compound  symmetry  method  result
Cs-K-Pd compound Cs3KPd  Pm-3m, #221  DFT-PBE  formation energy 0.07 eV per atom
C4 Cl6 N2  P-1, #2  r2SCAN+D4  density 1.82 g/cm³; energy above competing phases 125 meV/atom
V-Rh compound V3Rh5  Amm2, #38  DFT-r2SCAN  largest atomic moment 1.20 μB; magnetisation 0.00 T; size of the spin polarisation at Fermi level 0.0 %; lead of parallel spins over the best other order -14 meV per magnetic atom
half-Heusler MgCuSb  -  DFT-r2SCAN  formation energy -0.34 eV per atom